m-hafnia, complex formed by fluorine incorporated on the oxygen sublattice and strontium incorporated on the hafnium sublattice, charge 0, spin 1/2, on the O site with 3 Hf at a mean 2.08 Å, about C1 symmetry, nucleus: Sr with 1 F at 2.30 Å and 6 O at 2.31 to 2.47 Å, part of the defect, 2.37 Å from the atom with the most spin
functional: hybrid DFT (HSE06)
remark: this charge is never the stable one; the sign means little, as η is near 1
⁸⁷Sr quadrupolar coupling constant CQ: -69.0 MHz
EFG asymmetry parameter η: 0.90